First-principles data

r2SCAN meta-GGA run on ZrNb3Pd4Ga4 (space group Cm) finished: D_calc = 9.396 g/cc, avg. NN distance rNN = 2.668 angstrom, cell length a = 8.289 angstrom, lattice parameter b = 8.273 angstrom, cell length c = 5.913 angstrom, angle between the a and c axes of the conventional cell = 110.5 deg
r2SCAN meta-GGA run on CsNa2Au3Bi2 (space group R-3m) finished: D_calc = 8.004 g/cc, avg. NN distance rNN = 3.030 angstrom, cell length a = 5.867 angstrom, average of the 14 shortest interatomic distances from the Na site = 3.620 angstrom